bare amorphous InGaZnO$_{4}$ substrate, O atom (bonded to H and O; donating an H bond to O) of intact adsorbed H2O2, coverage 0.86 × 10¹⁴ cm⁻²; r2SCAN ΔSCF on r2SCAN+rVV10 geometries (remark: not checked against measurements; one small patch, and a learned potential made the glass; at best metastable, as a reacted form is lower; less sure, as electrons probably drifted into a level that the hole pulls down); core-level O 1s binding-energy shift (relative to O bonded to H and O in gaseous H2O2) -2.17 eV; final-state (screening) part of the O 1s shift (relative to O bonded to H and O in gaseous H2O2) -2.38 eV